First-principles data

- Ca3SiO [Imma], Ir_Ca (10-fold site), 1 out of 18: r2SCAN meta-GGA calculated energy separation between the highest filled and lowest empty states 0.000 eV